First-principles data

free-standing Hf0.5Zr0.5O2 slab (parent phase: polar orthorhombic Pca21, orientation: (001), cation layers: 6), c is the polar axis, cation planes alternate between Hf and Zr, top and bottom surfaces each gain 2 NH3 per cell (26 Å²), face names follow the as-cut polarization | HSE06 on r2SCAN+rVV10 geometries (remark: not checked against measurements; the lowest empty level may be a vacuum state; the film left that phase as it relaxed, and what it became depends on the search; sensitive to the arrangement of H; the k-mesh can miss a band edge) | electron affinity (polarization's negative face): 0.59 eV | calculated band gap (counting any surface states): 4.43 eV